a search for other structures (HSE06, from learned potentials' guesses) gives LiNb$_{2}$O$_{5}$ (Cmcm) an energy above this phase of the most stable alternative polymorph from a structure search of 7 meV per atom.

a search for other structures (r2SCAN, from learned potentials' guesses) gives Zr$_{2}$B (R$\bar{3}$m) an energy above this phase of the most stable alternative polymorph from a structure search of 15 meV per atom.